Calculated properties

SbNiO3 in R3
functional: PBE+U
remark: doubtful
electron effective mass: 0.90 m_e

lithium niobate-type ZnGeO3, (0001) plane strained biaxially by +2%
functional: PBE+D3
electron effective mass: 0.17 m_e

Al10P8SbAs in Pm, no. 6
functional: PBE+D3
remark: doubtful
electron effective mass: 0.32 m_e

CdZnHf4O10 in Amm2, no. 38, fixed CdZnGe4O10 cell
functional: DFT-r2SCAN
electron effective mass: 0.50 m_e

BiCl3 in P-31m, no. 162
functional: PBE+D3(BJ)
electron effective mass: 0.74 m_e

SrPb2Zr2Nb2O12 in R-3m, no. 166
functional: DFT-PBEsol
electron effective mass: 0.53 m_e

Cs3AuS in P6_3/mmc, no. 194
functional: DFT-PBEsol
electron effective mass: 0.57 m_e

rhombohedral BaTiO3 in R3m, -0.8% uniaxial strain along [0001]
functional: GLLB-SC
electron effective mass: 1.19 m_e
lab value: unstrained BaTiO3 (P4mm): electron mass = 6.5 m_e

CdZnSSe in P3m1, no. 156, +1.2% [0001] uniaxial strain
functional: DFT (LDA)
electron effective mass: 0.08 m_e

Pb5Zr3Ti2O15 in R3m, no. 160, (0001) plane strained biaxially by +2.4%
functional: DFT (LDA)
electron effective mass: 0.71 m_e

Na2YAuF6 in Fm-3m, no. 225
functional: DFT-PBE
electron effective mass: 0.62 m_e

Sb4S3Se3 in P2_1/m, no. 11
functional: PBE+D3(BJ)
electron effective mass: 0.39 m_e

SnSi5N8 in Pm
functional: SCAN
electron effective mass: 0.52 m_e

CdAlS2Cl in P2/m
functional: WC
electron effective mass: 0.24 m_e

BaPbOS in R3m, no. 160, -2% [0001] uniaxial strain
functional: RPBE
electron effective mass: 0.30 m_e

wurtzite BP in P6_3mc, no. 186, ε_biax = +1% in the (0001) plane, all other strains zero
functional: DFT-r2SCAN
remark: doubtful
electron effective mass: 0.34 m_e
lab value: unstrained BP (zincblende, F-43m): electron mass = 0.67 m_e (300 K)